DFT results

| compound | symmetry | system | functional | cell volume per atom [A^3/atom] |
|---|---|---|---|---|
| monoclinic Y2HfTiO7 | No. 8 | at a pressure of 5 GPa | MACE-MPA-0 (machine-learned potential) | 12.4 |